Sr₂Ag [I4/mmm] was studied in BLYP, where its average Fermi velocity equals 4.264 10⁵ m/s.

Within WC, ZrPdGa [P6̄m2] is found to have an average Fermi velocity of 4.587 10⁵ m/s.

Within TM, CaMgCu [I4mm] is found to have an average Fermi velocity of 5.187 10⁵ m/s.

Within PBEsol, RuPdGa₂ [P4/mmm] (remark: doubtful) is found to have an average Fermi velocity of 5.405 10⁵ m/s.

MgLaGa₂ [P4/mmm] was studied in optB88-vdW (remark: doubtful), where its average Fermi velocity equals 5.384 10⁵ m/s.

LaScS₂ [R3m] (keeping the LaYS₂ lattice) was studied in PBEsol (remark: doubtful), where its average Fermi velocity equals 3.202 10⁵ m/s.

Within LDA (VWN), Ca₂IrB [R3m] (remark: doubtful) is found to have an average Fermi velocity of 3.541 10⁵ m/s.

Within rMS-RPBEl, Mg2ZnNi [P4/mmm] (remark: doubtful) is found to have an average Fermi velocity of 7.489 10⁵ m/s.